Calculated properties

Calculations on an O atom (neighbours Ga at 1.95 Å (which has 5 O), Zn at 2.02 Å (5 O), Zn at 2.04 Å (4 O), In at 2.25 Å (5 O)) in amorphous InGaZnO4 (cooled at 270 K/ps) (defect-free, quenched sample 5, 1 eV broadening, energy scale calibrated to ZnO's measured peak) with LAK with a full core hole on r2SCAN geometries (remark: not checked against measurements; a learned potential made the glass) yield an O K-edge absorption cross section at the 1st of 3 peaks of 0.95 Mb, an O K-edge XAS peak cross-section (peak 2 of 3) of 0.71 Mb and an O K-edge absorption cross section at the 3rd of 3 peaks of 0.62 Mb.
Calculations on an O atom (neighbours Zn at 1.93 Å (which has 4 O), In at 2.06 Å (5 O), In at 2.19 Å (6 O), In at 2.52 Å (5 O)) in amorphous In-Zn oxide (In:Zn = 1:1) (defect-free, quenched sample 6, rearranged to a lower form, 1 eV broadening, energy scale calibrated to ZnO's measured peak) with LAK with a full core hole on r2SCAN geometries (remark: not checked against measurements; a learned potential made the glass) yield an O K-edge absorption cross section at the 1st of 4 peaks of 0.75 Mb, an O K-edge XAS peak cross-section (peak 2 of 4) of 0.82 Mb, an O K-edge absorption cross section at the 3rd of 4 peaks of 0.59 Mb and an O K-edge XAS intensity at the top of peak 4 of 4 (as a cross section) of 0.35 Mb.
With r2SCAN with a full core hole, we obtain for an O atom (neighbours Zn at 1.95 Å (which has 4 O), Ga at 1.95 Å (5 O), Ga at 2.02 Å (5 O), Zn at 2.03 Å (4 O)) in amorphous In-Ga-Zn oxide (In:Ga:Zn = 1:2:1) (defect-free, quenched sample 8, 1 eV broadening, energy scale calibrated to ZnO's measured peak) (remark: not checked against measurements; a learned potential made the glass) an O K-edge absorption cross section at the 1st of 4 peaks of 1.42 Mb, an O K-edge XAS peak cross-section (peak 2 of 4) of 1.16 Mb, an O K-edge absorption cross section at the 3rd of 4 peaks of 0.57 Mb and an O K-edge XAS intensity at the top of peak 4 of 4 (as a cross section) of 0.44 Mb.
With r2SCAN with a full core hole, we obtain for an O atom (of a hydroxyl; neighbours Zn at 1.96 Å (which has 4 O), Zn at 2.00 Å (4 O), Zn at 2.21 Å (4 O); H at 0.979 Å; 0.98 Å from the defect) at interstitial H (charge +1; as a hydroxyl; nearest metals Zn at 2.4 Å, Zn at 2.4 Å, Zn at 2.6 Å, Ga at 2.8 Å and Zn at 2.8 Å) in amorphous In-Ga-Zn oxide (In:Ga:Zn = 1:3:6) (1 eV broadening, energy scale calibrated to ZnO's measured peak) (remark: not checked against measurements; a learned potential made the glass; includes a lasting rearrangement of the glass) an oxygen K-shell absorption cross-section σ at the spectrum's only peak of 1.45 Mb.
With r2SCAN with a full core hole, we obtain for an O atom (neighbours Ga at 1.90 Å (which has 4 O), Zn at 2.00 Å (4 O), Zn at 2.03 Å (4 O), Zn at 2.12 Å (4 O)) in non-crystalline Ga-Zn oxide of metal composition Ga:Zn = 1:5 (defect-free quenched configuration #5, spectral broadening 1 eV, measured ZnO peak used as the energy calibration standard) (remark: not checked against measurements; a learned potential made the glass) an O K-edge absorption cross section at the 1st of 2 peaks of 1.42 Mb and an O K-edge XAS peak cross-section (peak 2 of 2) of 0.49 Mb.
Calculations on an O atom (of a hydroxyl; neighbours Ga at 2.10 Å (which has 6 O), In at 2.29 Å (6 O), Zn at 2.32 Å (5 O); H at 0.989 Å; 0.99 Å from the defect) at interstitial H (charge +1; as a hydroxyl; nearest metals Ga at 2.5 Å, Zn at 2.6 Å, Zn at 2.8 Å, In at 2.9 Å and In at 2.9 Å) in amorphous In-Ga-Zn-O (In:Ga:Zn = 2:3:1) (broadened by 1 eV, energy scale aligned to the experimental peak of ZnO) with LAK with a full core hole on r2SCAN geometries (remark: not checked against measurements; a learned potential made the glass) yield an O K-edge absorption cross section at the 1st of 2 peaks of 1.13 Mb and an O K-edge XAS peak cross-section (peak 2 of 2) of 1.31 Mb.
Calculations on an O atom (neighbours Zn at 1.91 Å (which has 4 O), Zn at 1.92 Å (4 O), In at 2.07 Å (5 O)) in amorphous In-Ga-Zn-O (In:Ga:Zn = 3:1:2) (defect-free quenched configuration #5, spectral broadening 1 eV, measured ZnO peak used as the energy calibration standard) with LAK with a full core hole on r2SCAN geometries (remark: not checked against measurements; a learned potential made the glass) yield an O K-edge absorption cross section at the 1st of 2 peaks of 1.05 Mb and an O K-edge XAS peak cross-section (peak 2 of 2) of 0.55 Mb.
With LAK with a full core hole on r2SCAN geometries, we obtain for an O atom (neighbours Zn at 2.09 Å (which has 4 O), In at 2.11 Å (5 O), Zn at 2.27 Å (5 O), In at 2.28 Å (6 O)) in amorphous In-Ga-Zn oxide (In:Ga:Zn = 2:1:1) (defect-free, quenched sample 5, 1 eV broadening, energy scale calibrated to ZnO's measured peak) (remark: not checked against measurements; a learned potential made the glass) an O K-edge absorption cross section at the 1st of 3 peaks of 1.03 Mb, an O K-edge XAS peak cross-section (peak 2 of 3) of 0.65 Mb and an O K-edge absorption cross section at the 3rd of 3 peaks of 0.33 Mb.
With LAK with a full core hole on r2SCAN geometries, we obtain for an O atom (neighbours Ga at 1.92 Å (which has 4 O), Zn at 1.95 Å (4 O), Ga at 2.00 Å (5 O), Ga at 2.01 Å (4 O); 2.87 Å from the defect) at an O vacancy (charge 0; the missing O was bonded to 2 Ga; nearest metals Ga at 1.7 Å, Ga at 1.7 Å, Zn at 2.7 Å, Ga at 2.9 Å and Zn at 3.1 Å) in amorphous In-Ga-Zn oxide (In:Ga:Zn = 1:4:1) (1 eV broadening, energy scale calibrated to ZnO's measured peak) (remark: not checked against measurements; a learned potential made the glass) an O K-edge absorption cross section at the 1st of 2 peaks of 1.15 Mb and an O K-edge XAS peak cross-section (peak 2 of 2) of 0.80 Mb.
With r2SCAN with a full core hole, we obtain for an O atom (neighbours Ga at 1.82 Å (which has 4 O), Ga at 1.84 Å (5 O), In at 2.14 Å (6 O)) in non-crystalline In-Ga oxide of metal composition In:Ga = 3:1 (defect-free quenched configuration #7, spectral broadening 1 eV, measured ZnO peak used as the energy calibration standard) (remark: not checked against measurements; a learned potential made the glass) an O K-edge absorption cross section at the 1st of 2 peaks of 1.34 Mb and an O K-edge XAS peak cross-section (peak 2 of 2) of 0.68 Mb.
Calculations on an O atom (neighbours Ga at 1.84 Å (which has 4 O), Zn at 2.07 Å (5 O), In at 2.14 Å (5 O)) in amorphous In-Ga-Zn-O (In:Ga:Zn = 10:1:1) (defect-free quenched configuration #5, spectral broadening 1 eV, measured ZnO peak used as the energy calibration standard) with r2SCAN with half a core hole (remark: not checked against measurements; a learned potential made the glass) yield an O K-edge absorption cross section at the 1st of 3 peaks of 1.32 Mb, an O K-edge XAS peak cross-section (peak 2 of 3) of 1.01 Mb and an O K-edge absorption cross section at the 3rd of 3 peaks of 0.57 Mb.
With r2SCAN with a full core hole, we obtain for an O atom (neighbours Ga at 1.91 Å (which has 4 O), Ga at 1.91 Å (5 O), In at 2.12 Å (6 O), In at 2.58 Å (6 O)) in non-crystalline In-Ga oxide of metal composition In:Ga = 1:2 (defect-free quenched configuration #4, spectral broadening 1 eV, measured ZnO peak used as the energy calibration standard) (remark: not checked against measurements; a learned potential made the glass) an O K-edge absorption cross section at the 1st of 3 peaks of 1.08 Mb, an O K-edge XAS peak cross-section (peak 2 of 3) of 0.99 Mb and an O K-edge absorption cross section at the 3rd of 3 peaks of 0.84 Mb.
With LAK with a full core hole on r2SCAN geometries, we obtain for an O atom (neighbours Zn at 1.92 Å (which has 4 O), Zn at 2.01 Å (4 O), Zn at 2.03 Å (4 O), Zn at 2.18 Å (5 O)) in non-crystalline In-Zn oxide of metal composition In:Zn = 1:5 (defect-free quenched configuration #5, spectral broadening 1 eV, measured ZnO peak used as the energy calibration standard) (remark: not checked against measurements; a learned potential made the glass) an O K-edge absorption cross section at the 1st of 4 peaks of 0.94 Mb, an O K-edge XAS peak cross-section (peak 2 of 4) of 0.83 Mb, an O K-edge absorption cross section at the 3rd of 4 peaks of 0.49 Mb and an O K-edge XAS intensity at the top of peak 4 of 4 (as a cross section) of 0.48 Mb.
With r2SCAN with half a core hole, we obtain for an O atom (neighbours In at 2.03 Å (which has 4 O), In at 2.04 Å (4 O), In at 2.12 Å (6 O); 1.82 Å from the defect) at an O vacancy (charge +2; the missing O was bonded to 3 In and 1 Ga; nearest metals In at 2.3 Å, Ga at 2.4 Å, In at 2.5 Å, In at 3.2 Å and Ga at 3.5 Å) in amorphous In-Ga oxide (In:Ga = 2:1) (1 eV broadening, energy scale calibrated to ZnO's measured peak) (remark: not checked against measurements; a learned potential made the glass) an O K-edge absorption cross section at the 1st of 4 peaks of 1.21 Mb, an O K-edge XAS peak cross-section (peak 2 of 4) of 0.91 Mb, an O K-edge absorption cross section at the 3rd of 4 peaks of 0.46 Mb and an O K-edge XAS intensity at the top of peak 4 of 4 (as a cross section) of 0.47 Mb.
Calculations on an O atom (neighbours Zn at 1.93 Å (which has 3 O), Zn at 1.99 Å (4 O), Zn at 2.03 Å (4 O), Zn at 2.04 Å (4 O)) in amorphous In-Ga-Zn-O (In:Ga:Zn = 2:1:3) (defect-free quenched configuration #7, spectral broadening 1 eV, measured ZnO peak used as the energy calibration standard) with r2SCAN with a full core hole (remark: not checked against measurements; a learned potential made the glass) yield an O K-edge absorption cross section at the 1st of 3 peaks of 1.18 Mb, an O K-edge XAS peak cross-section (peak 2 of 3) of 0.84 Mb and an O K-edge absorption cross section at the 3rd of 3 peaks of 0.50 Mb.
With r2SCAN with a full core hole, we obtain for an O atom (neighbours Ga at 1.85 Å (which has 4 O), Zn at 2.10 Å (4 O), Zn at 2.11 Å (4 O), In at 2.48 Å (6 O); 1.64 Å from the defect) at an O vacancy (charge +2; the missing O was bonded to 1 In, 1 Ga and 2 Zn; nearest metals Zn at 1.9 Å, Zn at 2.2 Å, Ga at 2.4 Å, In at 2.6 Å and Zn at 3.1 Å) in amorphous In-Ga-Zn-O (In:Ga:Zn = 5:1:6) (broadened by 1 eV, energy scale aligned to the experimental peak of ZnO) (remark: not checked against measurements; a learned potential made the glass) an O K-edge absorption cross section at the 1st of 3 peaks of 1.08 Mb, an O K-edge XAS peak cross-section (peak 2 of 3) of 0.88 Mb and an O K-edge absorption cross section at the 3rd of 3 peaks of 0.68 Mb.
Calculations on an O atom (neighbours In at 2.02 Å (which has 4 O), In at 2.09 Å (5 O), In at 2.16 Å (5 O); 2.61 Å from the defect) at an O vacancy (charge 0; the missing O was bonded to 1 In, 1 Ga and 1 Zn; nearest metals Zn at 1.6 Å, Ga at 1.6 Å, In at 2.2 Å, Ga at 3.2 Å and Ga at 3.7 Å) in amorphous In-Ga-Zn oxide (In:Ga:Zn = 3:2:1) (1 eV broadening, energy scale calibrated to ZnO's measured peak) with LAK with a full core hole on r2SCAN geometries (remark: not checked against measurements; a learned potential made the glass) yield an O K-edge absorption cross section at the 1st of 3 peaks of 0.73 Mb, an O K-edge XAS peak cross-section (peak 2 of 3) of 0.73 Mb and an O K-edge absorption cross section at the 3rd of 3 peaks of 0.67 Mb.
With r2SCAN with half a core hole, we obtain for an O atom (neighbours Zn at 1.93 Å (which has 4 O), In at 2.05 Å (5 O), In at 2.13 Å (6 O); 3.23 Å from the defect) at an O vacancy (charge +2; the missing O was bonded to 3 Zn; nearest metals Zn at 2.1 Å, Zn at 2.2 Å, Zn at 2.8 Å, Zn at 2.8 Å and Zn at 3.2 Å) in non-crystalline In-Zn oxide of metal composition In:Zn = 1:2 (broadened by 1 eV, energy scale aligned to the experimental peak of ZnO) (remark: not checked against measurements; a learned potential made the glass) an O K-edge absorption cross section at the 1st of 4 peaks of 0.69 Mb, an O K-edge XAS peak cross-section (peak 2 of 4) of 0.70 Mb, an O K-edge absorption cross section at the 3rd of 4 peaks of 1.12 Mb and an O K-edge XAS intensity at the top of peak 4 of 4 (as a cross section) of 0.57 Mb.
Calculations on an O atom (of a hydroxyl; neighbours Zn at 1.99 Å (which has 4 O), Zn at 2.01 Å (4 O), Zn at 2.03 Å (5 O); H at 0.985 Å; 0.99 Å from the defect) at interstitial H (charge +1; as a hydroxyl; nearest metals Zn at 2.4 Å, Zn at 2.4 Å, Zn at 2.4 Å, Ga at 2.6 Å and Zn at 2.8 Å) in non-crystalline Ga-Zn oxide of metal composition Ga:Zn = 1:2 (broadened by 1 eV, energy scale aligned to the experimental peak of ZnO) with r2SCAN with a full core hole (remark: not checked against measurements; a learned potential made the glass; includes a lasting rearrangement of the glass) yield an O K-edge absorption cross section at the 1st of 2 peaks of 1.23 Mb and an O K-edge XAS peak cross-section (peak 2 of 2) of 0.70 Mb.
With r2SCAN with half a core hole, we obtain for an O atom (neighbours Ga at 1.98 Å (which has 5 O), Ga at 1.99 Å (5 O), In at 2.08 Å (4 O)) in amorphous In-Ga oxide (In:Ga = 1:5) (defect-free, quenched sample 7, 1 eV broadening, energy scale calibrated to ZnO's measured peak) (remark: not checked against measurements; a learned potential made the glass) an O K-edge absorption cross section at the 1st of 4 peaks of 0.98 Mb, an O K-edge XAS peak cross-section (peak 2 of 4) of 0.89 Mb, an O K-edge absorption cross section at the 3rd of 4 peaks of 1.11 Mb and an O K-edge XAS intensity at the top of peak 4 of 4 (as a cross section) of 0.42 Mb.
With LAK with a full core hole on r2SCAN geometries, we obtain for an O atom (neighbours Zn at 1.97 Å (which has 4 O), Zn at 1.97 Å (4 O), Ga at 2.00 Å (5 O), Zn at 2.08 Å (4 O); 2.56 Å from the defect) at an O vacancy (charge +2; the missing O was bonded to 4 Zn; nearest metals Zn at 1.9 Å, Zn at 2.2 Å, Zn at 2.4 Å, Zn at 2.7 Å and Zn at 2.9 Å) in amorphous In-Ga-Zn-O (In:Ga:Zn = 1:1:2) (broadened by 1 eV, energy scale aligned to the experimental peak of ZnO) (remark: not checked against measurements; a learned potential made the glass) an oxygen K-shell absorption cross-section σ at the spectrum's only peak of 0.86 Mb.
With r2SCAN with half a core hole, we obtain for an O atom (neighbours Ga at 1.85 Å (which has 5 O), Zn at 1.97 Å (4 O), In at 2.20 Å (6 O), In at 2.58 Å (6 O)) in amorphous In-Ga-Zn oxide (In:Ga:Zn = 2:1:2) (defect-free, quenched sample 6, 1 eV broadening, energy scale calibrated to ZnO's measured peak) (remark: not checked against measurements; a learned potential made the glass) an O K-edge absorption cross section at the 1st of 3 peaks of 1.03 Mb, an O K-edge XAS peak cross-section (peak 2 of 3) of 0.88 Mb and an O K-edge absorption cross section at the 3rd of 3 peaks of 0.62 Mb.
With r2SCAN with a full core hole, we obtain for an O atom (neighbours In at 2.03 Å (which has 6 O), In at 2.07 Å (5 O), In at 2.10 Å (6 O)) in non-crystalline In-Zn oxide of metal composition In:Zn = 1:3 (defect-free quenched configuration #7, spectral broadening 1 eV, measured ZnO peak used as the energy calibration standard) (remark: not checked against measurements; a learned potential made the glass) an O K-edge absorption cross section at the 1st of 4 peaks of 0.77 Mb, an O K-edge XAS peak cross-section (peak 2 of 4) of 1.00 Mb, an O K-edge absorption cross section at the 3rd of 4 peaks of 0.35 Mb and an O K-edge XAS intensity at the top of peak 4 of 4 (as a cross section) of 0.37 Mb.
With r2SCAN with half a core hole, we obtain for an O atom (neighbours Zn at 1.92 Å (which has 4 O), Zn at 1.97 Å (4 O), Zn at 2.03 Å (3 O), Zn at 2.04 Å (4 O); 3.44 Å from the defect) at an O vacancy (charge 0; the missing O was bonded to 4 Zn; nearest metals Zn at 1.6 Å, Zn at 1.9 Å, Zn at 1.9 Å, Zn at 3.0 Å and In at 3.6 Å) in amorphous In-Ga-Zn-O (In:Ga:Zn = 1:1:4) (broadened by 1 eV, energy scale aligned to the experimental peak of ZnO) (remark: not checked against measurements; a learned potential made the glass) an oxygen K-shell absorption cross-section σ at the spectrum's only peak of 1.28 Mb.
Calculations on an O atom (neighbours Ga at 1.84 Å (which has 4 O), Ga at 1.86 Å (4 O), Ga at 1.98 Å (3 O); 2.16 Å from the defect) at an O vacancy (charge 0; the missing O was bonded to 3 Ga; nearest metals Ga at 1.4 Å, Ga at 1.6 Å, Ga at 2.3 Å, Ga at 3.1 Å and Ga at 3.6 Å) in Ga2O3 with an amorphous structure (broadened by 1 eV, energy scale aligned to the experimental peak of ZnO) with r2SCAN with a full core hole (remark: not checked against measurements; a learned potential made the glass) yield an O K-edge absorption cross section at the 1st of 3 peaks of 1.42 Mb, an O K-edge XAS peak cross-section (peak 2 of 3) of 0.80 Mb and an O K-edge absorption cross section at the 3rd of 3 peaks of 0.39 Mb.
Calculations on an O atom (neighbours Zn at 2.08 Å (which has 4 O), In at 2.09 Å (5 O), In at 2.17 Å (5 O), In at 2.37 Å (6 O)) in non-crystalline In-Zn oxide of metal composition In:Zn = 5:1 (defect-free quenched configuration #1, spectral broadening 1 eV, measured ZnO peak used as the energy calibration standard) with LAK with a full core hole on r2SCAN geometries (remark: not checked against measurements; a learned potential made the glass) yield an O K-edge absorption cross section at the 1st of 3 peaks of 1.21 Mb, an O K-edge XAS peak cross-section (peak 2 of 3) of 0.83 Mb and an O K-edge absorption cross section at the 3rd of 3 peaks of 0.36 Mb.
Calculations on an O atom (neighbours Ga at 1.90 Å (which has 4 O), Ga at 1.94 Å (4 O), Zn at 2.00 Å (4 O); 1.95 Å from the defect) at an O vacancy (charge +2; the missing O was bonded to 2 Ga and 1 Zn; nearest metals Zn at 1.8 Å, Ga at 2.1 Å, Ga at 2.6 Å, Zn at 3.0 Å and Ga at 3.3 Å) in non-crystalline Ga-Zn oxide of metal composition Ga:Zn = 2:1 (broadened by 1 eV, energy scale aligned to the experimental peak of ZnO) with LAK with a full core hole on r2SCAN geometries (remark: not checked against measurements; a learned potential made the glass) yield an O K-edge absorption cross section at the 1st of 2 peaks of 1.46 Mb and an O K-edge XAS peak cross-section (peak 2 of 2) of 0.43 Mb.
With r2SCAN with half a core hole, we obtain for an O atom (neighbours In at 2.06 Å (which has 5 O), In at 2.12 Å (6 O), In at 2.35 Å (6 O)) in In2O3 with an amorphous structure (defect-free quenched configuration #5, spectral broadening 1 eV, measured ZnO peak used as the energy calibration standard) (remark: not checked against measurements; a learned potential made the glass) an O K-edge absorption cross section at the 1st of 3 peaks of 0.90 Mb, an O K-edge XAS peak cross-section (peak 2 of 3) of 0.68 Mb and an O K-edge absorption cross section at the 3rd of 3 peaks of 0.94 Mb.
With LAK with a full core hole on r2SCAN geometries, we obtain for an O atom (neighbours Ga at 1.84 Å (which has 4 O), Zn at 1.98 Å (4 O), Zn at 2.04 Å (4 O), Zn at 2.21 Å (4 O)) in amorphous Ga-Zn oxide (Ga:Zn = 1:1) (defect-free, quenched sample 1, 1 eV broadening, energy scale calibrated to ZnO's measured peak) (remark: not checked against measurements; a learned potential made the glass) an O K-edge absorption cross section at the 1st of 2 peaks of 1.30 Mb and an O K-edge XAS peak cross-section (peak 2 of 2) of 0.40 Mb.
Calculations on an O atom (neighbours Ga at 1.86 Å (which has 4 O), Zn at 2.03 Å (4 O), Zn at 2.11 Å (4 O), In at 2.27 Å (6 O)) in amorphous In-Ga-Zn-O (In:Ga:Zn = 1:3:2) (defect-free quenched configuration #8, spectral broadening 1 eV, measured ZnO peak used as the energy calibration standard) with r2SCAN with half a core hole (remark: not checked against measurements; a learned potential made the glass) yield an oxygen K-shell absorption cross-section σ at the spectrum's only peak of 1.48 Mb.
Calculations on an O atom (neighbours Ga at 1.94 Å (which has 3 O), Zn at 2.01 Å (4 O), Ga at 2.03 Å (4 O), Ga at 2.05 Å (5 O); 2.3 Å from the defect) at an O vacancy (charge 0; the missing O was bonded to 3 Ga; nearest metals Ga at 1.5 Å, Ga at 1.6 Å, Ga at 2.1 Å, Ga at 3.6 Å and Ga at 3.7 Å) in non-crystalline Ga-Zn oxide of metal composition Ga:Zn = 5:1 (broadened by 1 eV, energy scale aligned to the experimental peak of ZnO) with r2SCAN with a full core hole (remark: not checked against measurements; a learned potential made the glass) yield an O K-edge absorption cross section at the 1st of 5 peaks of 1.30 Mb, an O K-edge XAS peak cross-section (peak 2 of 5) of 0.72 Mb, an O K-edge absorption cross section at the 3rd of 5 peaks of 0.64 Mb, an O K-edge XAS intensity at the top of peak 4 of 5 (as a cross section) of 0.67 Mb and an O K-edge XAS intensity at the top of peak 5 of 5 (as a cross section) of 0.41 Mb.
Calculations on an O atom (of a hydroxyl; neighbours In at 2.27 Å (which has 5 O), In at 2.28 Å (5 O), In at 2.29 Å (6 O); H at 0.967 Å; 0.97 Å from the defect) at interstitial H (charge +1; as a hydroxyl; nearest metals In at 2.5 Å, Ga at 2.6 Å, In at 2.7 Å, In at 2.7 Å and In at 2.7 Å) in amorphous In-Ga-Zn-O (In:Ga:Zn = 3:1:1) (broadened by 1 eV, energy scale aligned to the experimental peak of ZnO) with LAK with a full core hole on r2SCAN geometries (remark: not checked against measurements; a learned potential made the glass) yield an O K-edge absorption cross section at the 1st of 3 peaks of 1.33 Mb, an O K-edge XAS peak cross-section (peak 2 of 3) of 0.91 Mb and an O K-edge absorption cross section at the 3rd of 3 peaks of 0.65 Mb.